| formula | space group | functional | result |
|---|---|---|---|
| Al₃As₂Sb | P3m1, no. 156 | PBE+D3 | conduction-band effective mass 0.10 m₀ |
| TiMoRh3Co3 | P4mm | PBEsol | volume per atom 12.5 Å³/atom |